First-principles data

Formula & Symmetry & System & Theory & Result \\
\hline
Mo₃Fe₂Na₄O₁₄ & R3m, rhombohedral & - & r2SCAN+U & largest atomic moment 3.83 μB; magnetisation 0.00 T; lead of parallel spins over the best other order -206 meV per magnetic atom \\
Ti4O4N & I4/m & - & the RPA on the bulk modulus (on r2SCAN's orbitals) & bulk modulus by the RPA 213 GPa \\
TaSn₂Tl₂O₅ & P2₁/c, monoclinic & - & DFT-r2SCAN & density 8.46 g/cm³; energy above competing phases 27 meV/atom; cohesive energy 5.06 eV/atom; states at Fermi level 0.12 per eV per atom \\
Ag2AuF6 & P42/m & - & DFT-r2SCAN & net magnetic moment 0.00 μB/atom \\
AlGaO₂ & R-3m, rhombohedral & - & DFT-r2SCAN & net magnetic moment 0.00 μB/atom \\
Ba3SrCa4Re8O24 & Pm & - & DFT-HSE06 & calculated band gap 1.49 eV \\
InCr₂Ti & P4/nmm, tetragonal & - & DFT-r2SCAN & volume 16.6 Å³/atom \\
SnIn₂Ti & P-62m, hexagonal & - & DFT-r2SCAN & largest atomic moment 0.79 μB; magnetisation 0.00 T; size of the spin polarisation at Fermi level 0.00 %; lead of parallel spins over the best other order -18 meV per magnetic atom \\
V₂MnMg₆O₉ & C2/m, monoclinic & - & r2SCAN+U & largest atomic moment 4.18 μB; magnetisation 0.00 T; lead of parallel spins over the best other order -172 meV per magnetic atom \\
Mo2O3 & P21/m & (10-2) surface & DFT-r2SCAN & surface energy 1.37 J/m2 \\
PtFeSi₂ & Pmn2₁, orthorhombic & - & DFT-r2SCAN & lead of the best altermagnetic order over the best other -28.9 meV per magnetic atom \\
Al₂Fe₄TaSc & P4/mmm, tetragonal & - & DFT-r2SCAN & largest atomic moment 2.26 μB; magnetisation 0.00 T; size of the spin polarisation at Fermi level 0.00 %; lead of parallel spins over the best other order -10 meV per magnetic atom \\